{"formula": "InSrPbSbO6", "sg": "F-43m, no. 216", "xc": "MACE-MPA-0 (machine-learned potential)", "formation energy [eV per atom]": -1.87}
{"formula": "WGaI6", "sg": "F-43m", "xc": "GGA-PBEsol", "formation energy [eV per atom]": -0.24}
{"formula": "SnLi2GeS4", "sg": "Cm, no. 8", "xc": "SevenNet-0 (machine-learned potential)", "remark": "doubtful: it relaxed to a cell whose proportions differ from the given one's by over 8%", "formation energy [eV per atom]": -0.78}
{"formula": "Ni2CeMgP2", "sg": "P-3m1, no. 164", "xc": "N12", "remark": "doubtful: it relaxed to a cell whose proportions differ from the given one's by over 8%", "formation energy [eV per atom]": -1.03}
{"formula": "VHfS2Se2", "sg": "P-3m1, no. 164", "xc": "LDA", "formation energy [eV per atom]": -1.29}
{"formula": "MoWTe4", "sg": "Cmm2, no. 35", "xc": "rMS-RPBEl", "remark": "doubtful: it includes the strain energy of another functional's geometry", "formation energy [eV per atom]": -0.18}
{"formula": "Ni2PtAl3", "sg": "P3m1", "xc": "HSE", "formation energy [eV per atom]": -0.42}
{"formula": "SrGeF6", "sg": "Fm-3m, no. 225", "xc": "GGA-PBEsol", "formation energy [eV per atom]": -3.07}
{"formula": "B5N2P2Sb", "sg": "R3m, no. 160", "xc": "SevenNet-0 (machine-learned potential)", "remark": "doubtful: it relaxed to a cell whose proportions differ from the given one's by over 8%", "formation energy [eV per atom]": 0.03}
{"formula": "Ga2PtPdLa2N2", "sg": "P2_1/m, no. 11", "xc": "GGA-PBEsol", "formation energy [eV per atom]": -1.04}
{"formula": "CaCuOTe", "sg": "P4/nmm", "xc": "PBEsol+D3(BJ)", "formation energy [eV per atom]": -1.15}
{"formula": "Ag4Nb", "sg": "R-3m, no. 166", "xc": "r2SCAN+rVV10", "remark": "doubtful: it includes the strain energy of another functional's geometry", "formation energy [eV per atom]": 0.13}
{"formula": "Au3BaGe", "sg": "I4mm, no. 107", "xc": "PET-MAD-S 1.6 (machine-learned potential)", "formation energy [eV per atom]": -0.58}
{"formula": "C2H6Cu", "sg": "P21/c", "xc": "PET-OMat-S (machine-learned potential)", "remark": "doubtful: it includes the strain energy of another functional's geometry", "formation energy [eV per atom]": 0.12}
{"formula": "CdNa2SiSeS3", "sg": "Cmm2, no. 35", "xc": "GGA-PBEsol", "formation energy [eV per atom]": -0.87}
{"formula": "Co3Si", "sg": "Cmcm, no. 63", "xc": "WC", "remark": "doubtful: it includes the strain energy of another functional's geometry", "formation energy [eV per atom]": -0.37}
{"formula": "Mo4GeC2As", "sg": "P-6m2, no. 187", "xc": "r²SCAN", "formation energy [eV per atom]": -0.09}
{"formula": "Al3Ru3NbTi", "sg": "Pmm2, no. 25", "xc": "OFR2", "formation energy [eV per atom]": -0.40}
{"formula": "PuGe3", "sg": "Pm-3m, no. 221", "xc": "r²SCAN", "remark": "not the ground state", "formation energy [eV per atom]": -0.43}
{"formula": "CdZn2O3", "sg": "P3m1", "xc": "MACE-MPA-0 (machine-learned potential)", "formation energy [eV per atom]": -1.39}
{"formula": "HSbTe2", "sg": "C2/m, no. 12", "xc": "rev-vdW-DF2", "formation energy [eV per atom]": 0.07}
{"formula": "LaScAl4", "sg": "Pmma", "xc": "SCAN", "remark": "doubtful: it includes the strain energy of another functional's geometry", "formation energy [eV per atom]": -0.49}
{"formula": "Mo7Ir", "sg": "Fm-3m, no. 225", "xc": "r²SCAN", "formation energy [eV per atom]": 0.25}
{"formula": "In4Mn3PdY2", "sg": "P-4m2, no. 115", "xc": "PET-OMat-S (machine-learned potential)", "formation energy [eV per atom]": -0.09}
{"formula": "Ag5ZrHf4", "sg": "P4/mmm, no. 123", "xc": "GGA-PBEsol", "formation energy [eV per atom]": 0.00}
{"formula": "Ni2AgCu5", "sg": "I4/mmm, no. 139", "xc": "r²SCAN", "formation energy [eV per atom]": 0.09}
{"formula": "Cu4W", "sg": "I4/m, no. 87", "xc": "HSE", "remark": "doubtful: it includes the strain energy of another functional's geometry", "formation energy [eV per atom]": 0.52}
{"formula": "Pd7NiZr4Mg4", "sg": "Cm, no. 8", "xc": "HSE", "formation energy [eV per atom]": -0.70}
{"formula": "WFe5Si4", "sg": "P4/mmm, no. 123", "xc": "BLYP", "formation energy [eV per atom]": -0.11}
{"formula": "Ge4SSeTe2", "sg": "Cmmm, no. 65", "xc": "r²SCAN", "formation energy [eV per atom]": 0.00}
{"formula": "Bi2GaIn", "sg": "I-42d, no. 122", "xc": "PET-OMAD-S (machine-learned potential)", "formation energy [eV per atom]": 0.06}
{"formula": "V2CuO6", "sg": "P-1, no. 2", "xc": "GGA-PBEsol", "formation energy [eV per atom]": -1.98}